{"formula": "CsLaGe2Br8", "sg": "P-1", "xc": "hybrid DFT (HSE06)", "theoretical E_gap [eV]": 3.70}
{"formula": "Mn3VSb2(PO4)6", "sg": "R3", "xc": "r2SCAN+U", "density of states effective mass for electrons [m_0]": 11, "Nc at 300 K [cm^-3]": 8.7e+20, "energy separation to the next conduction band of the same spin [eV]": 0.00, "opposite-spin CB edge relative to the overall CB minimum [eV]": 0.04, "hole effective mass [m_0]": 6.1, "density-of-states mass md* for holes [m_0]": 7.5}
{"formula": "La4AuO7", "sg": "C2/m", "xc": "DFT (r2SCAN)", "unscreened intraband plasma energy [eV]": 2.29, "minimum unscreened ħω_p over polarizations [eV]": 0.02, "position of the lowest plasmon resonance [eV]": 1.72, "onset of interband transitions [eV]": 2.99, "width of the transparency window above the plasmon [eV]": 1.27, "solar absorptivity of the opaque material [%]": 75}
{"formula": "Sc2MgZr2", "sg": "P-3m1", "xc": "DFT (r2SCAN)", "plasma frequency [eV]": 2.47, "rms electron group velocity at EF [×10⁵ m/s]": 2.85, "ρλ [×10⁻¹⁶ Ω m²]": 24.5, "smallest principal plasma frequency [eV]": 0.84, "largest principal plasma frequency [eV]": 2.97, "resistivity × MFP along the best axis [×10⁻¹⁶ Ω m²]": 17.2}
{"formula": "Hf2RuAl3", "sg": "P6_3/mmc", "xc": "DFT (r2SCAN)", "elastic constant C11 [GPa]": 267, "elastic constant C12 [GPa]": 95.1, "elastic constant C13 [GPa]": 93.5, "elastic constant C33 [GPa]": 299, "elastic constant C44 [GPa]": 121}
{"formula": "Y5Pd4Cu", "sg": "P4/mmm", "xc": "DFT (r2SCAN)", "(ρλ)_max (worst transport axis) [×10⁻¹⁶ Ω m²]": 12.4}
{"formula": "Sc6Sb5As", "sg": "C2/m", "xc": "DFT (r2SCAN)", "As 4s PDOS per atom integrated over occupied states": 1.6, "occupied As 4s band center relative to the Fermi level [eV]": -10.93, "As 4p PDOS per atom integrated over occupied states": 4.1, "occupied As 4p band center relative to the Fermi level [eV]": -2.81}
{"formula": "La2TiIr4Ge3", "sg": "P-4m2", "xc": "DFT (r2SCAN)", "unscreened intraband plasma energy [eV]": 2.77, "minimum unscreened ħω_p over polarizations [eV]": 1.76, "position of the lowest plasmon resonance [eV]": 15.45, "solar absorptivity of the opaque material [%]": 50, "light transmittance τv of a 10 nm layer [%]": 25, "spectral width of the hyperbolic regime [eV]": 0.00}
{"formula": "Ti5TaRu4", "sg": "P4/mmm", "xc": "DFT (r2SCAN)", "unscreened intraband plasma energy [eV]": 4.14, "minimum unscreened ħω_p over polarizations [eV]": 3.01, "position of the lowest plasmon resonance [eV]": 11.09, "solar absorptivity of the opaque material [%]": 42, "light transmittance τv of a 10 nm layer [%]": 12, "spectral width of the hyperbolic regime [eV]": 0.00}
{"formula": "Zr3Cu4", "sg": "I4/mmm", "xc": "DFT (r2SCAN)", "Zr 4d PDOS per atom integrated over occupied states": 3.2, "occupied Zr 4d band center relative to the Fermi level [eV]": -1.92, "Cu 3d PDOS per atom integrated over occupied states": 9.7, "occupied Cu 3d band center relative to the Fermi level [eV]": -3.43}
{"formula": "ScNbB3", "sg": "Cmcm", "xc": "DFT (r2SCAN)", "real part of the dielectric function at 633 nm": 6.6, "ε2 at 633 nm": 16}
{"formula": "chalcopyrite MgSiN2", "sg": "I-42d", "xc": "DFT (r2SCAN)", "effective mass of conduction electrons within the a–b plane [m_0]": 0.45, "me*[001] [m_0]": 0.39}